DFT results

According to HSE06, alpha-cristobalite SiO2 has a calculated energy band gap of 7.63 eV. Experiment gives SiO2 (amorphous, fused silica) a band gap of 9.0 eV (298 K).

According to r2SCAN+rVV10, AgGe2SbTe4 (R3m, No. 160) has an atomic volume of 27.3 Å^3/atom.